Simulation summary

r2SCAN+rVV10 gives BaRhSb in P213 a shear modulus G of 19.3 GPa, a Young's modulus (Y) of 52.6 GPa, a Poisson's coefficient ν of 0.36, a D_calc of 6.98 g/cm3, an inverse volume compressibility of 64.6 GPa and a universal anisotropy factor A_U of 0.10.
r2SCAN meta-GGA gives Ti3GaC in Pmmm a real part of the dielectric function at 633 nm of 5.3 and an imaginary dielectric function ε_2(633 nm) of 22.